According to G0W0@ωB97X-D3(BJ)//ωB97X-D3(BJ), gaseous BMe(OH2) (name: aqua(methyl)boron) (remark: not checked against measurements) has an electron binding energy of occupied level 7, numbered downward from the highest with degenerate levels taken together of 24.2 eV and an electron binding energy of occupied level 8, numbered downward from the highest with degenerate levels taken together of 31.0 eV. According to G0W0@ωB97X-D3(BJ)//ωB97X-D3(BJ), gaseous Mo(PhEt)2 (name: bis(ethylbenzene)molybdenum) (remark: not checked against measurements) has an electron binding energy of occupied level 7, numbered downward from the highest with degenerate levels taken together of 11.5 eV, an electron binding energy of occupied level 8, numbered downward from the highest with degenerate levels taken together of 11.6 eV, an electron binding energy of occupied level 9, numbered downward from the highest with degenerate levels taken together of 11.9 eV, an electron binding energy of occupied level 10, numbered downward from the highest with degenerate levels taken together of 12.4 eV, an electron binding energy of occupied level 11, numbered downward from the highest with degenerate levels taken together of 12.9 eV and an electron binding energy of occupied level 12, numbered downward from the highest with degenerate levels taken together of 13.4 eV.